Compound	Case	Functional	Remark	Quadrupole interaction constant C_Q of the ⁷¹Ga nucleus [MHz]	Electric field gradient asymmetry parameter
underdense amorphous InGaZnO4 of density 4.75 g/cm³	Ga atom (bonded to 5 O; 3.98 Å from the defect) at interstitial H (charge +1; as a hydroxyl; nearest metals Zn at 2.5 Å, In at 2.6 Å, Zn at 2.6 Å, In at 2.8 Å and In at 3.0 Å)	r2SCAN meta-GGA	such values missed their lab check; a learned potential made the glass	9.7	0.72